DFT results

crystal & symmetry & functional & remark & formation energy referenced to the I41/a phases of HfZrO4 and ZrSnO4 [meV atom⁻¹] \\
\hline
Hf1 O8 Sn1 Zr2 & I-4, no. 82 & SevenNet-l3i5 (machine-learned potential) & doubtful: the cell and its end members may not have kept one structure & -1.077 \\